Calculations on wz-AlN with Sc on 16.7% of all cation sites, added plane by plane to adjacent (0001) layers (zero stress, Al40Sc8N48 supercell, homogeneous polarization switching via the layered hexagonal phase) with LDA yield a spontaneous polarization (half the charge switched along c) of 127.7 μC/cm².
Calculations on HfO2:(Sc,Ta) in the polar Pca2₁ phase, on 6.25% and 6.25% of cation sites respectively (fully relaxed (zero stress), one Hf28Sc2Ta2O64 SQS realization, single ferroelectric domain, Voigt axes 1 ∥ long lattice vector and 3 ∥ P counted from fluorite) with r²SCAN+rVV10 (remark: not checked against measurements) yield a piezoelectric constant d33 of -2.0 pm/V, a piezoelectric constant d31 of -2.9 pm/V, a piezoelectric constant d32 of -1.8 pm/V, a piezoelectric constant d15 of -2.7 pm/V, a piezoelectric constant d24 of 6.6 pm/V and a piezoelectric constant d33,f of a clamped film (along c) of -3.42 pm/V.
Calculations on an ordered monolayer of the phosphonic acid C8H19O3P (R-PO(OH)2 → RPO3* + H2, R = octyl) on clean molybdenum (110) surface (surface density 4.77 molecules per nm², 1 in each cell) with rev-vdW-DF2 (remark: not checked against measurements) yield a reaction energy per molecule (from the uncoated surface and the gas, negative if favourable) of -3.77 eV, a reaction energy per area (from the uncoated surface and the gas, negative if favourable) of -18.0 eV/nm² and a work function of the uncoated surface of 4.83 eV.
With HSE06 at r²SCAN's lattice, we obtain for the F(O)-H(i) associate in orthorhombic Si2N2O [Cmc21] (charge -2, C1 symmetry, local vibrational mode: the only one, mainly a stretch of Si-H) (remark: the structure may be metastable in r2SCAN) a harmonic wavenumber of 1802 cm-1.